Simulation summary

We ran r2SCAN on a substitutional Ta impurity at the Co site (Ta<sub>Co</sub>) in CoSi<sub>2</sub> (Fm-3m) (rich limits set by the pure elements or spontaneous vacancies, ignoring other compounds) (remark: not checked against measurements) and found that its solution energy of Ta under Co-rich conditions, relative to bulk Ta is 2.91 eV and its solution energy of Ta under Si-rich conditions, relative to bulk Ta is 1.68 eV. We ran r2SCAN on an extra Mo atom in amorphous HfSiO4 (charge +1, Fermi level at mid-gap, mean over cells' lowest sites) (remark: not checked against measurements; a learned potential made the glass) and found that its E<sub>sol</sub> (ref. bulk Mo) is 2.44 eV and its insertion energy relative to an isolated Mo atom is -3.17 eV. When a single Sn interstitial in amorphous sp² BN (charge +2, Fermi level at mid-gap, mean over cells' lowest sites) is calculated with HSE06 on r2SCAN geometries (remark: not checked against measurements; the glass is a bond-switching model; the glass settled further in some cells; this method may prefer other sites), the insertion energy relative to an isolated Sn atom is -2.40 eV. We ran r2SCAN+rVV10 on one Ar atom in amorphous Si<sub>36</sub>F<sub>8</sub>O<sub>68</sub> representing fluorosilicate glass (SiOF) with 7 at.% F (at one cell's lowest site, centred 3.15 Å from the nearest atom of the undisturbed glass, closest contact Ar to F 3.17 Å) (remark: not checked against measurements; the glass is a bond-switching model) and found that its E(host + dissolved gas) − E(host) − E(free gas) is -0.29 eV and its zero-point vibrational energy (ZPVE) correction to the solution energy is 0.01 eV. When a substitutional Cu impurity at the N site (Cu<sub>N</sub>) in TiN (Fm-3m) (rich limits set by the pure elements or spontaneous vacancies, ignoring other compounds) is calculated with r2SCAN (remark: not checked against measurements), the solution energy of Cu under Ti-rich conditions, relative to bulk Cu is 3.51 eV and the solution energy of Cu under N-rich conditions, relative to bulk Cu is 5.72 eV. When one CH4 molecule in amorphous SiOCN with 11% H (modelled as Si40O40N18C10H14) (at one cell's lowest site, centred 2.76 Å from the nearest atom of the undisturbed glass, closest contact H to H 2.24 Å) is calculated with r2SCAN on r2SCAN+rVV10 geometries (remark: not checked against measurements; the glass is a bond-switching model), the E(host + dissolved gas) − E(host) − E(free gas) is -0.13 eV. We ran optB86b-vdW on r2SCAN geometries on a substitutional W impurity at the Ta site (W<sub>Ta</sub>) in TiTaN<sub>2</sub> (I4<sub>1</sub>/amd) (an ordered alloy) (remark: not checked against measurements) and found that its dissolution energy of W with elemental bulk W and Ta as reference states is 2.21 eV. We ran r2SCAN on F bound to the Pd vacancy in Pd<sub>2</sub>Si (P-62m) (the lowest of the inequivalent Pd sites, F next to 1 Si, including the vacancy's formation, F taken from HF with release of H2, removed Pd referred to the pure element) (remark: not checked against measurements) and found that its heat of solution without zero-point correction is 2.17 eV and its solution energy E<sub>sol</sub> including zero-point energy is 2.11 eV. We ran r2SCAN+rVV10 on rescaled r2SCAN geometries on the I–vacancy complex in W (Im-3m) (I next to 14 W, including the vacancy's formation, I taken from HI with release of H2) (remark: not checked against measurements) and found that its heat of solution without zero-point correction is 5.07 eV and its zero-point-corrected dissolution energy (zero-point term from r²SCAN) is 5.09 eV. When one Cl2 molecule in amorphous Si4O5N2 (at one cell's lowest site, centred 3.03 Å from the nearest atom of the undisturbed glass, closest contact Cl to O 2.96 Å) is calculated with r2SCAN on r2SCAN+rVV10 geometries (remark: not checked against measurements; a learned potential made the glass; for the intact gas, which may also react with the glass), the E(host + dissolved gas) − E(host) − E(free gas) is -0.01 eV. We ran r2SCAN on Ag on Si's site in TiSi2 (Fddd) (rich limits set by the pure elements or spontaneous vacancies, ignoring other compounds) (remark: not checked against measurements) and found that its solution energy of Ag under Ti-rich conditions, relative to bulk Ag is 1.60 eV and its solution energy of Ag under Si-rich conditions, relative to bulk Ag is 2.40 eV. We ran r2SCAN+rVV10 on one Cl2 molecule in amorphous SiO2 of low density (at one cell's lowest site, centred 3.13 Å from the nearest atom of the undisturbed glass, closest contact Cl to O 3.14 Å) (remark: not checked against measurements; the glass is a bond-switching model) and found that its E(host + dissolved gas) − E(host) − E(free gas) is -0.54 eV and its zero-point vibrational energy (ZPVE) correction to the solution energy is 0.02 eV. When one H2 molecule in amorphous ZrO2 (at one cell's lowest site, centred 2.39 Å from the nearest atom of the undisturbed glass, closest contact H to O 2.18 Å) is calculated with rev-vdW-DF2 on r2SCAN+rVV10 geometries (remark: not checked against measurements; a learned potential made the glass; for the intact gas, which may also react with the glass), the E(host + dissolved gas) − E(host) − E(free gas) is 0.11 eV. When an extra Ag atom in amorphous TaN (relaxed from the largest voids, mean over sites) is calculated with PBEsol on r2SCAN geometries (remark: not checked against measurements; a learned potential made the glass; the glass settled further at some sites), the E<sub>sol</sub> (ref. bulk Ag) is 1.46 eV. When O bound to the Ti vacancy in TiSi (Pnma) (O next to 1 Si and 2 Ti, including the vacancy's formation, O taken from O2 gas, removed Ti referred to the pure element) is calculated with PBEsol on rescaled r2SCAN geometries (remark: not checked against measurements), the heat of solution without zero-point correction is 1.06 eV and the zero-point-corrected dissolution energy (zero-point term from r²SCAN) is 1.08 eV. When interstitial F in IrAl (Pm-3m) (most stable site, F next to 2 Al and 2 Ir, F taken from HF with release of H2) is calculated with r2SCAN+rVV10 on rescaled r2SCAN geometries (remark: not checked against measurements; the real crystal is probably full of vacancies, unlike this ideal one), the heat of solution without zero-point correction is 4.75 eV and the zero-point-corrected dissolution energy (zero-point term from r²SCAN) is 4.70 eV. We ran RPBE on r2SCAN geometries on a substitutional Al impurity at the N site (Al<sub>N</sub>) in Nb<sub>2</sub>N (P-31m) (the lowest of the inequivalent sites) (remark: not checked against measurements) and found that its E<sub>sol</sub>(Al) vs. bulk Al and N<sub>2</sub> is 5.87 eV. We ran rev-vdW-DF2 on r2SCAN+rVV10 geometries on one Ar atom in Al<sub>2</sub>O<sub>3</sub> (amorphous) (at one cell's lowest site, centred 2.3 Å from the nearest atom of the undisturbed glass, closest contact Ar to Al 2.47 Å) (remark: not checked against measurements; a learned potential made the glass) and found that its E(host + dissolved gas) − E(host) − E(free gas) is 1.89 eV. When one Na interstitial in carbon-doped oxide (SiCOH) with one in four bridges being CH<sub>2</sub> (charge +1, Fermi level at mid-gap, mean over cells' lowest sites) is calculated with r2SCAN+rVV10 on r2SCAN geometries (remark: not checked against measurements; the glass is a bond-switching model), the E<sub>sol</sub> (ref. bulk Na) is -1.31 eV and the insertion energy relative to an isolated Na atom is -2.44 eV. We ran PBE0-D3(BJ) on r2SCAN+rVV10 geometries on one HCl molecule in hydrogenated amorphous silicon carbide (a-SiC:H, 42 at.% H, Si<sub>40</sub>C<sub>44</sub>H<sub>60</sub> cell) (at one cell's lowest site, centred 2.29 Å from the nearest atom of the undisturbed glass, closest contact H to C 1.70 Å) (remark: not checked against measurements; the glass is a bond-switching model; for the intact gas, which may also react with the glass) and found that its E(host + dissolved gas) − E(host) − E(free gas) is -0.17 eV. When Si at a substitutional site (Si<sub>Cu</sub>) in Cu (Fm-3m) is calculated with PBEsol on r2SCAN geometries (remark: not checked against measurements), the dissolution energy of Si, referenced to bulk Si is -0.42 eV. We ran r2SCAN+rVV10 on r2SCAN geometries on an added Mo atom in a-SiN:H (H content 20 at.%) (charge +1, Fermi level at mid-gap, mean over cells' lowest sites) (remark: not checked against measurements; the glass is a bond-switching model) and found that its E<sub>sol</sub> (ref. bulk Mo) is 2.75 eV and its insertion energy relative to an isolated Mo atom is -3.24 eV. We ran optB86b-vdW on r2SCAN geometries on a substitutional Co impurity at the Si site (Co<sub>Si</sub>) in TaSi<sub>2</sub> (P6<sub>2</sub>22) (remark: not checked against measurements) and found that its dissolution energy of Co with elemental bulk Co and Si as reference states is 0.86 eV. We ran optB86b-vdW on r2SCAN geometries on a substitutional Al impurity at the Mo site (Al<sub>Mo</sub>) in MoN (Pnma) (rich limits set by the pure elements or spontaneous vacancies, ignoring other compounds) (remark: not checked against measurements; the perfect host can distort, which makes this less sure) and found that its solution energy of Al under Mo-rich conditions, relative to bulk Al is -0.33 eV and its solution energy of Al under N-rich conditions, relative to bulk Al is -1.41 eV.